Formula	Symmetry	Case	Functional	Remark	Result
Pd interstitial in a-Ta4N	-	inserted into the largest voids, then relaxed, average over sites	RPBE on r2SCAN geometries	not checked against measurements; a learned potential made the glass	solution energy referenced to bulk Pd -0.57 eV
an extra Ir atom in amorphous GeS2	-	charge -1, Fermi level at mid-gap, mean over cells' lowest sites	PBEsol on r2SCAN geometries	not checked against measurements; a learned potential made the glass; the guest binds to a flaw of the glass in some cells	solution energy referenced to bulk Ir -0.43 eV; formation energy with μ_Ir set to the energy of an isolated Ir atom -8.80 eV
TiSi2	Cmcm	Co on Ti's site	r²SCAN	not checked against measurements	solution energy of Co relative to bulk Co and bulk Ti 2.72 eV
Al3Nb	I4/mmm	scandium replacing niobium, chemical potentials bounded by the elemental phases or spontaneous vacancy formation, competing compounds not considered	PBEsol on r2SCAN geometries	not checked against measurements	Sc impurity formation energy in the Nb-rich limit, referenced to bulk Sc 0.44 eV; Sc impurity formation energy in the Al-rich limit, referenced to bulk Sc -1.25 eV
Li interstitial in a-Ru50Zr50	-	inserted into the largest voids, then relaxed, average over sites	PBEsol on r2SCAN geometries	not checked against measurements; a learned potential made the glass	solution energy referenced to bulk Li 0.47 eV; solution energy at the transition state of the lowest-barrier hop (bulk Li reference) 1.35 eV
amorphous ZrSiO4	-	one Kr atom, at one cell's lowest site, centred 2.75 Å from the nearest atom of the undisturbed glass, closest contact Kr to O 2.93 Å	r2SCAN+rVV10	not checked against measurements; a learned potential made the glass	dissolution energy (referenced to the free gas, negative if favorable) -0.02 eV; ZPE correction to the solution energy 0.01 eV
Ta2N	P-31m	chromium replacing tantalum, chemical potentials bounded by the elemental phases or spontaneous vacancy formation, competing compounds not considered	optB86b-vdW on r2SCAN geometries	not checked against measurements	Cr impurity formation energy in the Ta-rich limit, referenced to bulk Cr 1.45 eV; Cr impurity formation energy in the N-rich limit, referenced to bulk Cr -0.10 eV
Al3Ru2	I4/mmm	indium replacing aluminum, most favorable crystallographically distinct site, rich conditions limited only by the pure elements or spontaneous vacancies, no other intermetallics or compounds included	optB86b-vdW on r2SCAN geometries	not checked against measurements	In impurity formation energy in the Ru-rich limit, referenced to bulk In 0.53 eV; In impurity formation energy in the Al-rich limit, referenced to bulk In 1.65 eV